Simulation summary

With transition-state theory on HSE06-D3(BJ)//r2SCAN+rVV10, we obtain for the reaction [C4H9S]* + LaCp3 → C5H5* + [C4H9S]La(C5H5)2* (LaCp3 = tris(cyclopentadienyl)lanthanum) at a full inhibitor layer of butanethiol (bound by BuSH + OH* → C4H9S* + H2O; 3.3 per nm²) on amorphous HfO$_{2}$ with 6.7×10¹⁴ OH/cm² (A = 1.19 nm², P = 10 Pa) (remark: not checked against measurements; an unconfirmed saddle; in the adsorbed product the ligand only bridges to the surface; one patch of a glass that a learned potential made; with estimated vibrations) a log10 of the reverse rate constant in s⁻¹ (250 °C) of 7.9.
Calculations on the reaction O-H* + MoCl5 → O-MoCl4* + HCl at a full inhibitor layer of benzoic acid (bound by PhCOOH + OH* → C7H5O2* + H2O; 3.4 per nm²) on amorphous SiO$_{2}$ with 4.1×10¹⁴ OH/cm² (slab cell with a surface area of 1.45 nm²) with rev-vdW-DF2//r2SCAN+rVV10 (remark: not checked against measurements; one patch of a glass that a learned potential made; the slab has a lower form) yield a reaction energy (from the separated reactants to the adsorbed products) of 0.62 eV and a reaction energy (from the separated reactants to the separated products) of 0.98 eV.
Calculations on trimethylaluminium adsorbed on a full inhibitor layer of butanethiol (bound by BuSH → C4H9S* + ½ H2; 6.1 per nm²) on clean tungsten (110) surface (A = 1.48 nm², P = 10 Pa) with transition-state theory on optB88-vdW//r2SCAN+rVV10 (remark: not checked against measurements; with estimated vibrations) yield a log10 of the equilibrium fractional coverage by the intact molecule, ignoring reactions (250 °C) of -8.5.
Calculations on the reaction Ru(acac)3 → Ru(acac)2* + acac* (Ru(acac)3 = tris(acetylacetonato)ruthenium) at a full inhibitor layer of (dimethylamino)trimethylsilane (bound by SiMe3(NMe2) → SiC5H14N* + ½ H2; 1.9 per nm²), less one molecule per cell, on clean ruthenium (0001) surface (A = 1.57 nm², P = 10 Pa) with transition-state theory on r2SCAN+rVV10 (remark: not checked against measurements; with estimated vibrations) yield a Arrhenius activation energy of the reaction from the adsorbed state (250 °C) of 0.54 eV, a log10 of the prefactor of the reaction from the adsorbed state in s⁻¹ (250 °C) of 13.1, a log10 of the rate constant of the reaction from the adsorbed state in s⁻¹ (250 °C) of 7.9, a log10 of the reverse rate constant in s⁻¹ (250 °C) of -0.5 and a log10 of the forward rate per site in s⁻¹, ignoring the reverse reaction (250 °C) of 2.8.
Calculations on the reaction Ru(tmm)(CO)3 → Ru(tmm)(CO)2* + CO* (Ru(tmm)(CO)3 = tricarbonyl(trimethylenemethane)ruthenium) at a full inhibitor layer of butanethiol (bound by BuSH → C4H9S* + ½ H2; 5.0 per nm²) on Mo(110) surface covered by half a monolayer of oxygen on triply coordinated sites in a (2×1) pattern (slab cell with a surface area of 1.82 nm²) with optB88-vdW//r2SCAN+rVV10 (remark: not checked against measurements; a higher saddle may lie on the way) yield a transition-state energy (relative to the separated reactants) of 2.45 eV, an activation barrier (from the adsorbed state) of 3.19 eV and a shift of the transition-state energy by the inhibitor (inhibited less uninhibited surface, each at its best site) of 2.86 eV.
Calculations on the reaction MoCl5 → MoCl4* + Cl* at a full inhibitor layer of benzaldehyde (bound by benzaldehyde → benzaldehyde*; 2.2 per nm²), less one molecule per cell, on TiN (100), bare (A = 1.78 nm², P = 10 Pa) with transition-state theory on optB88-vdW//r2SCAN+rVV10 (remark: not checked against measurements; an unconfirmed saddle; its electronic state is in doubt; other bonds change too; the inhibitors move aside, over an unknown barrier; the product can fall back, so it assumes a further step that takes 1 s; with estimated vibrations) yield a log10 of the net rate per site in s⁻¹, ignoring competing reactions (250 °C) of 0.7, a log10 of the net rate per site in s⁻¹, ignoring competing reactions (400 °C) of 0.7 and a log10 of the net rate per site in s⁻¹, ignoring competing reactions (550 °C) of 0.7.
Calculations on tetraisopropoxohafnium adsorbed on Si(100)-(2×1):H with one H per dimer atom (slab cell with a surface area of 2.36 nm²) with rev-vdW-DF2//r2SCAN+rVV10 (remark: not checked against measurements) yield a molecular adsorption energy (negative if bound) of -0.73 eV.
With r2SCAN+rVV10, we obtain for the reaction N-H* + NiCp2 → N-Ni(C5H5)* + CpH (NiCp2 = bis(cyclopentadienyl)nickel) on amorphous Si$_{3}$N$_{4}$, surface groups: 4.3 NH$_{2}$/nm² + 4.3 NH/nm² (slab cell with a surface area of 1.16 nm²) (remark: this method missed its lab check on barriers; a lower path may exist; a spin crossing wasn't calculated; its edge-sharing tetrahedra may be unusually reactive; one patch of a glass that a learned potential made; the slab has a lower form) an activation barrier (from the adsorbed state) of 1.47 eV and a transition-state energy (relative to the separated reactants) of 0.75 eV.
Calculations on the reaction SiH3(NSi2H6) → SiH3* + NSi2H6* at a full inhibitor layer of aniline (bound by aniline → C6H6N* + ½ H2; 5.4 per nm²), less one molecule per cell, on clean copper (111) surface (A = 1.48 nm², P = 10 Pa) with transition-state theory on rev-vdW-DF2//r2SCAN+rVV10 (remark: not checked against measurements; the inhibitors move aside, over an unknown barrier; with estimated vibrations) yield a log10 of the rate constant of the reaction from the adsorbed state in s⁻¹ (250 °C) of -2.0.
Calculations on tetrakis(tert-butoxo)hafnium adsorbed on bare amorphous Al$_{2}$O$_{3}$ surface (slab cell with a surface area of 1.11 nm²) with transition-state theory on r2SCAN+rVV10 (remark: crowded by its periodic images; one patch of a glass that a learned potential made) yield a Arrhenius activation energy of molecular desorption (250 °C) of 3.75 eV, a log10 of the prefactor of molecular desorption in s⁻¹ (250 °C) of 23.3, a log10 of the rate constant of molecular desorption in s⁻¹ (150 °C) of -21.4, a log10 of the rate constant of molecular desorption in s⁻¹ (250 °C) of -12.9, a log10 of the rate constant of molecular desorption in s⁻¹ (350 °C) of -7.1 and a log10 of the rate constant of molecular desorption in s⁻¹ (450 °C) of -2.9.
With optB88-vdW//r2SCAN+rVV10, we obtain for dicarbonyl(cyclopentadienyl)(ethyl)ruthenium adsorbed on clean cobalt (0001) surface (slab cell with a surface area of 0.84 nm²) (remark: not checked against measurements) a molecular adsorption energy (negative if bound) of -1.93 eV.
Calculations on the reaction [C2H5O]* + Hf(NMe2)4 → NMe2* + [C2H5O]Hf(NMe2)3 (Hf(NMe2)4 = tetrakis(dimethylamido)hafnium) at a full inhibitor layer of ethanol (bound by EtOH → C2H5O* + H*; 5.1 per nm²) on clean (001) surface of C54-type TiSi$_{2}$ (slab cell with a surface area of 1.57 nm²) with rev-vdW-DF2//r2SCAN+rVV10 (remark: not checked against measurements; a surface atom is drawn up, over an unknown barrier; from a constrained structure, not a true saddle; includes a rearrangement of the surface; the slab has a lower form; the top may be a constrained point on the way into the layer) yield a transition-state energy (relative to the separated reactants) of 0.57 eV.
With transition-state theory on rev-vdW-DF2//r2SCAN+rVV10, we obtain for the reaction Hf(NEtMe)4 → Hf(NEtMe)3* + NEtMe* (with further changes of bonds; Hf(NEtMe)4 = tetrakis(ethylmethylamido)hafnium) on hydroxyl-covered wurtzite ZnO(0001) (bridging OH coverage 5.6 nm⁻²) (A = 1.08 nm², P = 10 Pa) (remark: this method missed its lab check on sticking probabilities; crowded by its periodic images; includes a rearrangement of the surface; the polar slab has an unscreened field) a log10 of the rate constant of the reaction from the adsorbed state in s⁻¹ (250 °C) of 7.3.